Simulation summary

PBEsol predicts that the P21/c monoclinic phase of ZrO2 with Y dopants at 6.25% of cation sites and charge-neutralizing O vacancies at 1.56% of sites (zero stress, one Zr30Y2O63 special quasirandom structure (SQS)) has a min(a_pc, b_pc, c_pc) of 5.162 Å, a middle pseudocubic lattice parameter of 5.214 Å and a longest pseudocubic lattice constant of 5.320 Å.
PBEsol gives monoclinic (P21/c) ZrO2 with Al on 6.25% of the cation sites and compensating vacancies on 1.56% of the O sites (clamped to the polar phase's (001) plane at +2% biaxial strain, in its own lowest orientation, one quasi-random Zr30Al2O63 cell) (remark: not checked against measurements) a min(a_pc, b_pc, c_pc) of 5.132 Å, a middle pseudocubic lattice parameter of 5.134 Å and a longest pseudocubic lattice constant of 5.345 Å.
r2SCAN predicts that non-polar orthorhombic (Pbcn) HfO2 with Sr on 3.12% of the cation sites and compensating vacancies on 1.56% of the O sites (stress-free, one quasi-random Hf31SrO63 cell) (remark: not checked against measurements) has a min(a_pc, b_pc, c_pc) of 4.925 Å, a middle pseudocubic lattice parameter of 5.234 Å and a longest pseudocubic lattice constant of 5.725 Å.
r2SCAN predicts that monoclinic (P21/c) Hf0.5Zr0.5O2 with Sc on 6.25% of the cation sites and Ta on 6.25% of the cation sites (stress-free, one quasi-random Hf14Zr14Sc2Ta2O64 cell) (remark: not checked against measurements) has a min(a_pc, b_pc, c_pc) of 5.121 Å, a middle pseudocubic lattice parameter of 5.189 Å and a longest pseudocubic lattice constant of 5.300 Å.